We ran r²SCAN on Zr$_{2}$Fe$_{3}$Ge [P6$_{3}$/mmc, #194] (opposite spins on successive (0001) layers) and found that its net magnetic moment is 0.00 μB/atom.